Simulation summary

compound & symmetry & system & method & result \\
\hline
hexagonal Ru$_{3}$Zn & P$\bar{6}$m2, no. 187 & 99Ru Mössbauer spectrum & r²SCAN & mean isomer shift against Ru metal -0.01 mm/s \\
orthorhombic Sr$_{2}$CdAs$_{2}$ & Cmc2$_{1}$, no. 36 & - & r²SCAN+rVV10 & mean electron effective mass 0.15 m_e \\
orthorhombic MnSb$_{4}$O$_{6}$Cl$_{2}$ & P2$_{1}$2$_{1}$2$_{1}$, no. 19 & - & r²SCAN+U shifted to the HSE06 gap & refractive index at 589 nm (along a) 2.22; refractive index at 589 nm (along b) 2.15; refractive index at 589 nm (along c) 2.16 \\
tetragonal Sr$_{2}$Ni$_{4}$GeSb$_{3}$ & P$\bar{4}$m2, no. 115 & - & r²SCAN & mean Bader charge (Sr) 1.38 e; mean Bader charge (Ni) -0.34 e; mean Bader charge (Ge) -0.25 e; mean Bader charge (Sb) -0.38 e \\